Simulation summary

Ti2Se5 (P-1, #2) was studied in r2SCAN+rVV10, where its theoretical energy band gap equals 0.30 eV.

Within GW (G0W0 from r2SCAN), RbLi(NO3)2 (P-421m, #113) is found to have a theoretical energy band gap of 8.58 eV.

theta-Al2O3 (C2/m, #12) was studied in r2SCAN+rVV10, where its theoretical energy band gap equals 5.54 eV. In the lab, Al2O3 (C2/m) shows a band gap of 7.4 eV (θ).

Within r2SCAN, SrY2ZnO5 (Pnma, #62) is found to have a theoretical energy band gap of 3.45 eV.